crystal, space group, case, theory, result
Ba5O12Pa3, "P21/c, No. 14", "temperature: 300, grain: 20", "Boltzmann equation in PET-OMat, on a structure that the potential relaxed and DFT didn't", "average phonon linewidth as a percentage of frequency at room temperature from a BTE calculation with a machine learning potential (MLP) 7.03 %; wave-like tunneling fraction of κL at room temperature from the Boltzmann transport equation with a machine learning potential 44.71 %; fraction of the scattering of heat-carrying phonons arising from four-phonon (4ph) processes at room temperature in a Boltzmann transport calculation with a machine learning interatomic potential (MLIP) 15.7 %; phonon mean free path at 50% cumulative lattice thermal conductivity at room temperature (BTE, machine-learning potential) 12.5 nm"
Ca6OS5, "C2/m, No. 12", temperature: 300, "Boltzmann equation in PET-MAD, on a structure that the potential relaxed and DFT didn't", average phonon linewidth as a percentage of frequency at room temperature from a BTE calculation with a machine learning potential (MLP) 16.53 %
AgHg2InSe4, "Cm, No. 8", temperature: 300, "Boltzmann equation in PET-MAD, on a structure that the potential relaxed and DFT didn't", average phonon linewidth as a percentage of frequency at room temperature from a BTE calculation with a machine learning potential (MLP) 15.34 %
MnO4SnZn, "P4122, No. 91", temperature: 300, "Boltzmann equation in PET-OMat, on a structure that the potential relaxed and DFT didn't", "average phonon linewidth as a percentage of frequency at room temperature from a BTE calculation with a machine learning potential (MLP) 1.97 %; wave-like tunneling fraction of κL at room temperature from the Boltzmann transport equation with a machine learning potential 4.87 %; fraction of the scattering of heat-carrying phonons arising from four-phonon (4ph) processes at room temperature in a Boltzmann transport calculation with a machine learning interatomic potential (MLIP) 4.8 %; phonon mean free path at 50% cumulative lattice thermal conductivity at room temperature (BTE, machine-learning potential) 102.5 nm"